Calculated properties

With DFT (r2SCAN), we obtain for P3-type NaVS2 a modulus of rigidity of 33.0 GPa, a Young's modulus of elasticity of 84.0 GPa, a Poisson's ratio σ of 0.27, a ρ of 3.15 g/cm^3, a bulk modulus B of 61.1 GPa and a Ranganathan–Ostoja-Starzewski anisotropy index of 0.54.
Calculations on Y2Zn7Ga (space group P-4m2) with DFT (r2SCAN) yield a modulus of rigidity of 40.4 GPa, a Young's modulus of elasticity of 105 GPa, a Poisson's ratio σ of 0.30, a ρ of 6.61 g/cm^3, a bulk modulus B of 86.4 GPa and a Ranganathan–Ostoja-Starzewski anisotropy index of 0.25.
Calculations on orthorhombic BiSeBr (space group Pnma) with r2SCAN+rVV10 yield a modulus of rigidity of 8.8 GPa, a Young's modulus of elasticity of 23.3 GPa, a Poisson's ratio σ of 0.33, a ρ of 6.84 g/cm^3, a bulk modulus B of 20.8 GPa and a Ranganathan–Ostoja-Starzewski anisotropy index of 3.2. Experiment gives it a density of 6.94 g/cm³ (298 K, X-ray).
With DFT (r2SCAN), we obtain for rhombohedral Sn3(AsO4)F3 (space group R3) a modulus of rigidity of 11.7 GPa, a Young's modulus of elasticity of 28.0 GPa, a Poisson's ratio σ of 0.19, a ρ of 4.53 g/cm^3, a bulk modulus B of 14.7 GPa and a Ranganathan–Ostoja-Starzewski anisotropy index of 1.1.